Computed values

(101)-oriented alpha-cristobalite SiO₂ with 4.9 Q3 Si-OH surface sites per nm², band of the Si-O stretch of OH bonded to Hf and Si (one mode per cell) at the reacting site after the step O-H* + Hf(OEt)4 → O-Hf(OEt)3* + EtOH, cell area 1.6 nm² / DFT (PBEsol) (remark: not checked against measurements; the product may have lower forms) / absolute IR intensity A per cell (E-field perpendicular to the surface): 90 km/mol